Calculated properties

| Crystal | Space group | Theory | Remark | Excess enthalpy over a mechanical mixture of Pbcm WO3 and Pbcm MoO3 [meV atom⁻¹] |
|---|---|---|---|---|
| MoO12W3 | Pm | r2SCAN | doubtful: the cell and its end members may not have kept one structure | 2.423 |